Task: estimate the DFT (LDA) result for the (101) facet of Mg-Zr compound MgZr (space group P4/nmm, #129) (8.7 Å thick) (remark: doubtful: it includes the strain energy of another functional's geometry).
Answer: surface energy 1.4 J m-2

Task: estimate the HSE06+D3(BJ) result for a 2D form of Ti2PS2 (space group R-3m, #166) (2 ML).
Answer: electronic density of states near the Fermi level (within about 0.2 eV) 0.379 states/eV per atom

Q: What does GFN1-xTB (tight binding) give for ordered GaP0.5As0.5 (space group P4/mmm, #123)?
A: The polycrystalline shear modulus in the Voigt-Reuss-Hill approximation is 28.77 GPa, the E_VRH is 76.37 GPa, the C11 is 107.2 GPa, the C12 is 60.45 GPa, the C13 is 49.31 GPa and the C33 is 130.7 GPa.

Task: estimate the DFT-PBEsol result for Ru_Zn in zinc telluride (ZnTe) (space group F-43m, #216) (substituted fraction x = 1/16).
Answer: cell spin magnetic moment 2 μ_B and largest on-site spin moment 1.109 μ_B

Task: estimate the DFT-r2SCAN result for the (001) facet of Pt-Cu compound PtCu2 (space group I41/amd, #141) (16.7 Å thick).
Answer: electronic density of states near the Fermi level (within about 0.2 eV) 0.467 states/eV per atom

Task: estimate the DFT (LDA) result for Zr4SnC2Sb (space group P-6m2, #187) (remark: doubtful: it includes the strain energy of another functional's geometry).
Answer: E_f -0.9 eV atom⁻¹

Q: What does DFT-PBEsol give for the (110) facet of Ca-La-Rh compound Ca2LaRh (space group Cmcm, #63) (11.2 Å thick)?
A: The surface energy is 0.9 J m-2.

Q: What does DFT-HSE06 give for Se_N (next to 2 Ti and 2 Zr) in zirconium titanium nitride (ZrTi2N4) (space group Cmcm, #63) (substituted fraction x = 1/24)?
A: The electronic density of states near the Fermi level (within about 0.4 eV) is 0.051 states/eV per atom.

Q: What does vdW-DF-cx give for Cu_Ag in Hf-Co-Ag compound HfCo4Ag (space group F-43m, #216) (substituted fraction x = 1/4) (remark: doubtful: it includes the strain energy of another functional's geometry)?
A: The substitution energy E_sub is -0.2 eV.

Task: estimate the DFT-HSE06 result for Hf_W in tantalum tungsten molybdenum nitride (TaWMo3N5) (space group P3m1, #156) (substituted fraction x = 1/4) (remark: doubtful: the cell isn't fully relaxed).
Answer: substitution energy E_sub -3.8 eV

Q: What does DFT-HSE06 give for lithium silver lutetium telluride (Li3AgLu4Te8) (space group P-3m1, #164)?
A: The computed band gap is 1.6 eV.

Task: estimate the SevenNet-l3i5 (machine-learned potential) result for Cu substituting for Pd in PtPd3Al3Ge (space group R3) (1 in 12).
Answer: substitution energy E_sub 1.3 eV

Task: estimate the DFT-PBEsol result for Si_Al (site 2 of 4) in Ga2Al4AsSb5 (space group P3m1, #156) (substituted fraction x = 1/16).
Answer: substitution energy E_sub 1.2 eV

Q: What does r²SCAN+rVV10 give for the (100) facet of Pb2OF2 (space group P42/nmc, #137) (8.2 Å thick)?
A: The EA is 2.7 eV.

Q: What does DFT-r2SCAN give for the Pd-Co-Sn compound PdCoSn4 (space group P4/mmm, #123)?
A: The volume per atom is 21 Å^3/atom.

Q: What does PBEsol+DMFT give for Cr substituting for Mo in HfMoO4 (space group I41/amd) (1 in 4)?
A: The largest local d moment surviving at long times in the paramagnet is 2.065 μ_B and the max. d-shell μ_inst is 2.310 μ_B.